MS-B86bl predicts that Nb2Fe [I4/mmm] has a magnetic moment per atom of 0.28 μB/atom.
HISS predicts that B2 NiMn [Pm-3m, #221] has a magnetic moment per atom of 2.50 μB/atom.
DFT (LDA) gives tetragonal W<sub>2</sub>CoNi [I4/mmm, #139] a magnetic moment per atom of 0.00 μB/atom.
r2SCAN-L gives tetragonal Mg<sub>4</sub>CoCu<sub>3</sub> [P4/mmm, #123] a magnetic moment per atom of 0.14 μB/atom.
TASK predicts that tetragonal Fe<sub>2</sub>Co<sub>4</sub>AlGa [P4/mmm, #123] (1:1 superlattice) has a magnetic moment per atom of 1.33 μB/atom.
DFT-PBEsol gives Co3Al [Fm-3m] a magnetic moment per atom of 0.99 μB/atom.
DFT-PBEsol predicts that PrCuO3 [R-3c] has a magnetic moment per atom of 0.30 μB/atom.
DFT-r2SCAN gives monoclinic SrCaVO<sub>3</sub> [P2/m, #10] (1:1 superlattice) (remark: not the ground state) a magnetic moment per atom of 0.50 μB/atom.